First-principles data

gas-phase reaction NiCl2(AsH3) → NiCl2 + AsH3 by PBE0-D3(BJ) → initial-state Ni-As bond length for the ligand that is lost 2.432 Å, total bond order to the leaving ligand (Wiberg-Mayer analysis) 0.40, relaxed force constant of the dissociating bond 74 N/m, net Bader charge on the leaving group in the reactant 0.24 e, vertical bond dissociation energy, electronic energy only 90 kJ/mol